Simulation summary

rhombohedral ZnGaInO4 in R3m (+1.5% biaxial strain in the (0001) plane) was studied in DFT (PBE), where its energy relative to the unstrained cell equals 4.012 meV/atom and its mean in-plane stress, positive in tension equals 3.439 GPa.
HfWTi3C5 in R3m (-1% biaxial strain in the (0001) plane) was studied in PET-OMat-S (machine-learned potential), where its energy relative to the unstrained cell equals 3.733 meV/atom and its mean in-plane stress, positive in tension equals -5.582 GPa.
Within PET-OMAD-S (machine-learned potential), hexagonal Bi2CoHf6 in P-62m (+3% biaxial strain in the (0001) plane, other dimensions held) is found to have an energy relative to the unstrained cell of 27.06 meV/atom and a mean in-plane stress, positive in tension of 6.916 GPa.
Within MACE-MPA-0 (machine-learned potential), hexagonal AuLuGe in P6_3mc (+1% uniaxial strain along [0001]) is found to have an energy relative to the unstrained cell of 0.433 meV/atom and a uniaxial stress, positive in tension of 0.694 GPa.
Ti4Co5Ni in P4/mmm (+0.8% uniaxial strain along [100]) was studied in PET-OMat-S (machine-learned potential), where its energy relative to the unstrained cell equals 0.221 meV/atom and its uniaxial stress, positive in tension equals 0.687 GPa.
hexagonal Sn3CuHf5 in P6_3/mcm (+2% biaxial strain in the (0001) plane) was studied in SevenNet-0 (machine-learned potential), where its energy relative to the unstrained cell equals 9.482 meV/atom and its mean in-plane stress, positive in tension equals 3.633 GPa.
orthorhombic Al8Co2MgCa in Cmmm (+2% biaxial strain in the (001) plane, other dimensions held) was studied in PET-OMat-S (machine-learned potential), where its energy relative to the unstrained cell equals 7.087 meV/atom and its mean in-plane stress, positive in tension equals 3.022 GPa.
rhombohedral Ni4CoSi10 in R-3m (-2.4% biaxial strain in the (0001) plane) was studied in PET-OMat-S (machine-learned potential), where its energy relative to the unstrained cell equals 10.69 meV/atom and its mean in-plane stress, positive in tension equals -5.623 GPa.
tetragonal GaZn2CuS4 in I-42m (+0.75% uniaxial strain along [001]) was studied in PET-OMat-S (machine-learned potential), where its energy relative to the unstrained cell equals 0.216 meV/atom and its uniaxial stress, positive in tension equals 0.462 GPa.
A 2D sheet of CoFeO4 (+2% biaxial strain in its plane) was studied in CHGNet 0.3.0 (machine-learned potential), where its energy relative to the unstrained cell equals 2.447 meV/atom and its mean in-plane stress, positive in tension equals 1.174 N/m.
Ag3Pt in Pm-3m (+1.5% biaxial strain in the (001) plane) was studied in EAM (force field), where its energy relative to the unstrained cell equals 2.474 meV/atom and its mean in-plane stress, positive in tension equals 1.572 GPa.
Within DFT (PBE), In8AsPSb6 in Imm2 (+1.5% uniaxial strain along [100]) is found to have an energy relative to the unstrained cell of 1.168 meV/atom and a uniaxial stress, positive in tension of 0.743 GPa.
Ca2CuO3 in Immm (+1.2% shear strain between [001] and [100]) was studied in SevenNet-l3i5 (machine-learned potential), where its energy relative to the unstrained cell equals 0.237 meV/atom and its shear stress equals 0.492 GPa.
rutile MgF2 in P4_2/mnm (+0.5% biaxial strain in the (001) plane) was studied in DFT (PBEsol), where its energy relative to the unstrained cell equals 0.114 meV/atom and its mean in-plane stress, positive in tension equals 0.919 GPa.
Within SevenNet-0 (machine-learned potential), a 2D sheet of GeS (-0.75% uniaxial strain along a shortest lattice vector) is found to have an energy relative to the unstrained cell of 0.096 meV/atom and a uniaxial stress, positive in tension of -0.097 N/m.
Ga3AlN4 in Cm (+3% biaxial strain in the (001) plane) was studied in PET-OMat-S+D3(BJ) (machine-learned potential), where its energy relative to the unstrained cell equals 20.05 meV/atom and its mean in-plane stress, positive in tension equals 9.198 GPa.
Within PET-MAD-S 1.6 (machine-learned potential), tetragonal TaAlSr2O6 in P4/mmm (+1% uniaxial strain along [100]) is found to have an energy relative to the unstrained cell of 1.126 meV/atom and a uniaxial stress, positive in tension of 2.986 GPa.
Within r²SCAN+rVV10, SiC in P-6m2 (+2.4% biaxial strain in the (0001) plane) is found to have an energy relative to the unstrained cell of 33.79 meV/atom and a mean in-plane stress, positive in tension of 15.30 GPa.
Within PET-OMAD-S (machine-learned potential), a 2D sheet of Nb2PdTe6 (+1.5% biaxial strain in its plane) is found to have an energy relative to the unstrained cell of 3.046 meV/atom and a mean in-plane stress, positive in tension of 0.829 N/m.
Within DFT (PBE), Pb2ZrTiO6 in P4mm (-2% uniaxial strain along [001]) is found to have an energy relative to the unstrained cell of 0.726 meV/atom and a uniaxial stress, positive in tension of -0.710 GPa.
rhombohedral InMo6S8 in R-3 (-1.5% biaxial strain in the (0001) plane) was studied in DFT (r2SCAN), where its energy relative to the unstrained cell equals 2.515 meV/atom and its mean in-plane stress, positive in tension equals -1.399 GPa.
Within PET-OMat-S (machine-learned potential), tetragonal NbFeBa2O6 in P4/mmm (+3% biaxial strain in the (001) plane, other dimensions held) (remark: not the ground state) is found to have an energy relative to the unstrained cell of 25.72 meV/atom and a mean in-plane stress, positive in tension of 9.065 GPa.
Within PET-OMAD-S (machine-learned potential), trigonal GaSc2N3 in P-3m1 (+1% biaxial strain in the (0001) plane) is found to have an energy relative to the unstrained cell of 2.990 meV/atom and a mean in-plane stress, positive in tension of 4.453 GPa.
triclinic Sn3SeO6 in P-1 (-0.8% biaxial strain in the (001) plane) was studied in rev-vdW-DF2, where its energy relative to the unstrained cell equals 0.577 meV/atom and its mean in-plane stress, positive in tension equals -0.532 GPa.